With PBEsol at r2SCAN's lattice, we obtain for a boron–yttrium defect pair (B<sub>Al</sub>–Y<sub>Al</sub>) in 2H-aluminum nitride (charge -1, Cs symmetry, local vibrational mode: the 3rd highest of 3, mostly of atoms other than the defect's B, in a phonon gap) (remark: its lab check passed, but had no case like this) a harmonic vibrational wavenumber of 589 cm⁻¹.
With r2SCAN molecular dynamics, we obtain for one impact of a neutral 5 eV H atom on Si(100)-(2×1):H with one H per dimer Si atom (normal incidence at 0 K, aimed 0.1 Å off the highest Si, the path missing an H 1.4 Å above the top by 0.58 Å and a top-level Si by 0.10 Å) (remark: the total energy wasn't well conserved; one trajectory, not a mean) a max. recoil KE of any Si slab atom of 0.40 eV and a max. recoil KE of any H slab atom of 2.67 eV.
With RPBE//rev-vdW-DF2, we obtain for the elementary step N<sub>2</sub>H<sub>4</sub>* ⟶ NH<sub>2</sub>NH* + H* on a Ru(10-15) surface precovered with 2,4-dimethylpentadienyl (C7H11) at 1.2 nm⁻² (1.69 nm² cell, dmpd: 2,4-dimethylpentadienyl) a forward barrier E<sub>a</sub>,fwd, referenced to the adsorbed reactant of 0.71 eV and a reverse barrier height, E<sub>b</sub>,rev, from products at infinite separation on the surface of 1.21 eV.
Calculations on substitutional F at the O site in amorphous InGaZnO<sub>4</sub> with HSE06 (remark: a learned potential made the glass; not checked against measurements; a lower hop is often missed; one hop doesn't show how mobile it is; the sites that gave a value needn't be typical) yield a site-to-site σ of the lowest single-hop barrier, F moving in charge state +1 of 0.50 eV.
With r2SCAN, we obtain for a Ga atom (bonded to 5 O; 2.42 Å from the defect) at interstitial H (charge +1; as a hydroxyl; nearest metals Ga at 2.4 Å, Zn at 2.5 Å, In at 2.6 Å, In at 2.8 Å and Zn at 3.4 Å) in amorphous In-Ga-Zn oxide (In:Ga:Zn = 1:4:1) (remark: not checked against measurements; a learned potential made the glass; without the cell's charged background, about 0.2 eV higher per unit of positive charge; with the core hole its sign may differ) a Ga 1s binding energy shift in the initial-state approximation, relative to the Ga mean in the pristine film of 0.44 eV and a defect-induced initial-state shift in the Ga 1s binding energy of the same atom of 0.47 eV.
With harmonic transition-state theory on r2SCAN+rVV10//rev-vdW-DF2, we obtain for the reaction Si3H8* → SiH3SiH2SiH2* + H* on Si-terminated tetragonal MoSi2(112) precovered with 1.8 C6H6 per nm² (1.65 nm² cell) (remark: the same calculation in rev-vdW-DF2 missed its lab check on clean surfaces' barriers) a log10 of the forward rate coefficient in s⁻¹ at 200 °C of 4.3, a log10 of the forward rate coefficient in s⁻¹ at 300 °C of 5.6 and a log10 of the forward rate coefficient in s⁻¹ at 400 °C of 6.5.
Calculations on an oxygen–oxygen defect pair (O<sub>N</sub>–O<sub>N</sub>) in h-boron nitride in P6<sub>3</sub>/mmc (at the measured lattice, charge +1, spin 1/2, about Cs symmetry, nucleus: B with 1 N at 1.46 Å and 2 O at 1.56 Å, with the most spin) with r2SCAN on HSE06 geometries yield a nuclear quadrupole coupling constant of ¹¹B of -2.76 MHz and a spin density integrated over the atom's Voronoi cell of 0.680 electrons.
Calculations on an ordered monolayer of C6H6O (R-OH → RO* + H*, R = phenyl, H* on a surface anion) on bare GaN(10-10) (2.43 molecules per nm², 2 per cell) with rev-vdW-DF2 (remark: this kind of calculation missed its lab check; such changes were mostly too negative) yield a ΔWF upon coating (vacuum-level offset, band bending not included) of -0.86 eV.
Calculations on a magnesium–sodium defect pair (Mg<sub>Si</sub>–Na<sub>i</sub>) in alpha-quartz silica (0 charge state, S = 1/2, symmetry close to C1) with PBEsol on HSE06 geometries yield an integrated spin density summed over all Mg sites of -0.01 electrons, an integrated spin density summed over all Na sites of 0.00 electrons, an integrated spin density summed over all O sites of 1.00 electrons and an integrated spin density summed over all Si sites of 0.01 electrons.
With HSE06, we obtain for an oxygen–sulfur defect pair (O<sub>As</sub>–S<sub>As</sub>) in ZB gallium arsenide (charge +1, spin 1/2, about Cs symmetry, nucleus: Ga with 4 As at 2.45 Å, 4.08 Å from the atom with the most spin, mean of 2 alike) (remark: this charge is never the stable one; the isotropic part lacks core polarization) a principal value of A(⁶⁹Ga) closest to zero of 73.0 MHz, a ⁶⁹Ga principal hyperfine coupling constant (second largest in magnitude) of 74.7 MHz and a largest-magnitude principal value of the ⁶⁹Ga hyperfine tensor of 92.6 MHz.
With PBEsol on HSE06 geometries, we obtain for a carbon–carbon defect pair (C<sub>O</sub>–C<sub>O</sub>) in α-alumina (charge 0, spin 1, about C1 symmetry, nucleus: Al with 5 O at 1.86 to 2.06 Å, 3.28 Å from the atom with the most spin) (remark: the isotropic part lacks core polarization) a ²⁷Al isotropic hyperfine coupling constant of 34.7 MHz and an axial part b of the aluminum-27 hyperfine interaction (A∥ = A<sub>iso</sub> + 2b) of 3.93 MHz.
Calculations on hexagonal Co (cobalt) in P6<sub>3</sub>/mmc (hydrostatic tensile loading) with PBEsol yield a three times the bulk modulus (3B) of 738 GPa.
Calculations on Ni(CH2CHCH2)Cp adsorbed on Si-terminated NiSi2(111) precovered with 5.2 H per nm² (A = 1.15 nm²) with rev-vdW-DF2 yield a smallest bond length between Ni of the adsorbate and Si of the surface of 2.31 Å, a smallest bond length between C of the adsorbate and Si of the surface of 1.91 Å, a largest Ni-C bond length inside the adsorbate of 2.21 Å and a length of the longest C-C bond within the adsorbed species of 1.51 Å.
With LAK ΔSCF on r2SCAN geometries, we obtain for an O atom (neighbours Ga at 1.80 Å (which has 4 O), Ga at 1.83 Å (4 O), Zn at 2.22 Å (5 O); 3.14 Å from the defect) at an O vacancy holding one H (charge +1; as H on metal; the missing O was bonded to 3 Ga; nearest metals Ga at 1.8 Å, Ga at 1.9 Å, Ga at 2.8 Å, Ga at 3.5 Å and Ga at 3.7 Å) in amorphous gallium zinc oxide with an atomic Ga:Zn ratio of 2:1 (remark: not checked against measurements; a learned potential made the glass; includes a lasting rearrangement of the glass; without the cell's charged background, about 0.2 eV higher per unit of positive charge) an O 1s core-level shift (CLS) from the mean O binding energy in the pristine film of -0.21 eV.
With optB88-vdW//rev-vdW-DF2, we obtain for SiCl<sub>4</sub>* dissociation to SiCl<sub>3</sub>* + Cl* on the Ti<sub>5</sub>Si<sub>3</sub>(0001) surface exposing both Si and Ti (remark: not checked against measurements; the program warned about an electronic state) a ΔE<sub>r</sub> (each adsorbed species calculated separately) of -2.39 eV.
Calculations on HNMe2 adsorbed on fluorinated MgO(111), with 13.1 bridging F per nm² (non-dissociative adsorption, θ = 1.09 nm⁻²) with HSE06-D3//r2SCAN+rVV10 (remark: not checked against measurements) yield an energy of adsorption, negative when adsorption is favorable of -0.38 eV.